{"compound": "Zn0.52Ga0.48O1.24 glass", "method": "DFT (r2SCAN)", "remark": "a learned potential made the glass", "static dielectric constant": 12.6}
{"compound": "Hf0.51Nb0.38Al0.11O2.135 glass", "method": "DFT (r2SCAN)", "remark": "a learned potential made the glass", "static dielectric constant": 19.9}
{"compound": "ZrSrScOxNy glass (Zr:Sr:Sc = 76:18:6, O:N = 80:20)", "method": "DFT (r2SCAN)", "remark": "a learned potential made the glass", "static dielectric constant": 22.3}
{"compound": "AlSiLaOxNy glass (Al:Si:La = 59:22:19, O:N = 50:50)", "method": "DFT (r2SCAN)", "remark": "a learned potential made the glass", "static dielectric constant": 12.0}
{"compound": "amorphous Hf50Ta50 oxide", "method": "DFT (r2SCAN)", "remark": "a learned potential made the glass", "static dielectric constant": 20.3}
{"compound": "amorphous Si76Al24 oxide", "method": "DFT (r2SCAN)", "remark": "a learned potential made the glass", "static dielectric constant": 4.27}
{"compound": "Zn0.46In0.26Ge0.16Ga0.12O1.35 glass", "method": "DFT (r2SCAN)", "remark": "a learned potential made the glass", "static dielectric constant": 13.9}
{"compound": "AlSiOxNy glass (Al:Si = 61:39, O:N = 88:12)", "method": "DFT (r2SCAN)", "remark": "a learned potential made the glass", "static dielectric constant": 7.38}
{"compound": "Si-C-H-N glass (29 at.% C, 20 at.% H and 11 at.% N, balance Si, ρ = 2.133 g/cm³)", "method": "DFT (r2SCAN)", "remark": "a learned potential made the glass", "static dielectric constant": 8.10}
{"compound": "Si0.75Zr0.19P0.06O2.03 glass", "method": "DFT (r2SCAN)", "remark": "a learned potential made the glass", "static dielectric constant": 5.27}
{"compound": "amorphous B47Al33Si20 oxide", "method": "DFT (r2SCAN)", "remark": "a learned potential made the glass", "static dielectric constant": 4.65}
{"compound": "Ti0.78Nb0.22O2.11 glass", "method": "DFT (r2SCAN)", "remark": "a learned potential made the glass", "static dielectric constant": 30.6}
{"compound": "Sn0.57Zn0.35W0.08O1.73 glass", "method": "DFT (r2SCAN)", "remark": "a learned potential made the glass", "static dielectric constant": 14.7}
{"compound": "amorphous Si81Ca19 oxynitride with 35% N", "method": "DFT (r2SCAN)", "remark": "a learned potential made the glass", "static dielectric constant": 7.21}
{"compound": "Zr0.37La0.31Al0.25Si0.07O1.72 glass", "method": "DFT (r2SCAN)", "remark": "a learned potential made the glass", "static dielectric constant": 20.3}
{"compound": "Si0.75Zr0.1Al0.09B0.06O1.925 glass", "method": "DFT (r2SCAN)", "remark": "a learned potential made the glass", "static dielectric constant": 4.64}
{"compound": "Al0.41Y0.38Hf0.21O1.605 glass", "method": "DFT (r2SCAN)", "remark": "a learned potential made the glass", "static dielectric constant": 14.7}
{"compound": "Ti0.53Ta0.37Al0.1O2.135 glass", "method": "DFT (r2SCAN)", "remark": "a learned potential made the glass", "static dielectric constant": 21.7}
{"compound": "SiMgBOxNy glass (Si:Mg:B = 53:39:8, O:N = 73:27)", "method": "DFT (r2SCAN)", "remark": "a learned potential made the glass", "static dielectric constant": 7.44}
{"compound": "Al0.41La0.3Y0.21Hf0.08O1.54 glass", "method": "DFT (r2SCAN)", "remark": "a learned potential made the glass", "static dielectric constant": 17.0}
{"compound": "Ge0.29Sb0.22Se0.49 glass", "method": "DFT (r2SCAN)", "remark": "a learned potential made the glass", "static dielectric constant": 23.0}
{"compound": "amorphous Si56La25Al11Ca8 oxide", "method": "DFT (r2SCAN)", "remark": "a learned potential made the glass", "static dielectric constant": 9.78}
{"compound": "amorphous Al59Hf26Si15 oxynitride with 32% N", "method": "DFT (r2SCAN)", "remark": "a learned potential made the glass", "static dielectric constant": 11.5}
{"compound": "BSiOxNy glass (B:Si = 56:44, O:N = 94:6)", "method": "DFT (r2SCAN)", "remark": "a learned potential made the glass", "static dielectric constant": 3.87}
{"compound": "Hf0.39Al0.21La0.2Ti0.2O1.795 glass", "method": "DFT (r2SCAN)", "remark": "a learned potential made the glass", "static dielectric constant": 17.3}
{"compound": "B0.64P0.14Mg0.13Si0.09O1.62 glass", "method": "DFT (r2SCAN)", "remark": "a learned potential made the glass", "static dielectric constant": 4.25}
{"compound": "Al0.44Ta0.39Hf0.17O1.975 glass", "method": "DFT (r2SCAN)", "remark": "a learned potential made the glass", "static dielectric constant": 13.7}
{"compound": "amorphous La79Y21 oxide", "method": "DFT (r2SCAN)", "remark": "a learned potential made the glass", "static dielectric constant": 24.0}
{"compound": "La0.5Hf0.24Lu0.13Zr0.13O1.685 glass", "method": "DFT (r2SCAN)", "remark": "a learned potential made the glass", "static dielectric constant": 21.2}
{"compound": "Hf0.44Ta0.36Ti0.2O2.18 glass", "method": "DFT (r2SCAN)", "remark": "a learned potential made the glass", "static dielectric constant": 18.6}
{"compound": "ZrHfOxNy glass (Zr:Hf = 58:42, O:N = 70:30)", "method": "DFT (r2SCAN)", "remark": "a learned potential made the glass", "static dielectric constant": 25.2}
{"compound": "amorphous Ge30As10Te60", "method": "DFT (r2SCAN)", "remark": "a learned potential made the glass", "static dielectric constant": 29.9}